DFT results

## MnPt3 in P63/mmc
r²SCAN results
formation energy: -0.44 eV/atom

## SrIr2GaGe in P4/nmm
r²SCAN results
formation energy: -0.69 eV/atom